Calculated properties

[PBEsol ΔSCF on r²SCAN geometries] ordered Hf0.5Zr0.5O2 (Pc), (Y_Zr–F_O) defect complex, polar orthorhombic phase, Hf and Zr in alternate (001) planes, charge -2, on the O site with 2 Zr at 2.04 to 2.16 Å and 1 Hf at 2.13 Å, atom: F with 1 Hf at 2.10 Å, 1 Y at 2.19 Å, 1 Zr at 2.32 Å and 5 O at 2.46 to 2.69 Å, part of the defect (remark: such values missed their lab check, which had only other elements): F 1s core-level binding energy shift relative to substitutional F on the O site in charge state +1 = -0.70 eV
[r²SCAN ΔSCF on r²SCAN+rVV10 geometries] (111) surface of TiN with a full oxygen overlayer where the next nitrogen layer would lie and hydrogen on every third oxygen atom, F atom (bonded to C; one of 6 alike) of intact adsorbed hexafluoroacetylacetone (enol), coverage 1.08 per nm² (remark: not checked against measurements; an idealized termination; a bond of the surface opens): core-level F 1s binding-energy shift (relative to F bonded to C in gaseous Hhfac, a mean over 6 such atoms, after adding the adsorbate-free surface's work function) = -3.03 eV, initial-state part of the F 1s shift (relative to F bonded to C in gaseous Hhfac, a mean over 6 such atoms, after adding the adsorbate-free surface's work function) = -1.66 eV, final-state (screening) part of the F 1s shift (relative to F bonded to C in gaseous Hhfac, a mean over 6 such atoms, after adding the adsorbate-free surface's work function) = -1.37 eV
[PBEsol ΔSCF on r²SCAN geometries] monoclinic Ga2O3, (Sn_Ga–F_O) defect complex, charge 0, on the O site with 3 Ga at 1.84 to 1.94 Å and the Ga site with 6 O at 1.94 to 2.07 Å, atom: F with 2 Ga at 1.90 to 2.02 Å and 2 O at 2.45 to 2.47 Å, part of the defect (remark: such values missed their lab check, which had only other elements): F 1s core-level binding energy shift relative to substitutional F on the O site in charge state +1 = -1.38 eV
[r²SCAN ΔSCF] monoclinic HfO2, (La_Hf–F_O) defect complex, charge -2, on the O site with 3 Hf at 2.04 to 2.14 Å, atom: F with 3 Hf at 2.07 to 2.74 Å, 2 O at 2.29 to 2.44 Å and 1 La at 2.42 Å, part of the defect (remark: such values missed their lab check, which had only other elements): F 1s core-level binding energy shift relative to substitutional F on the O site in charge state +1 = -1.68 eV, initial-state component of the F 1s XPS chemical shift, referenced to fluorine substituting for oxygen in the +1 charge state = -1.27 eV, final-state contribution to the F 1s core-level shift relative to F on the O site in charge state +1 = -0.41 eV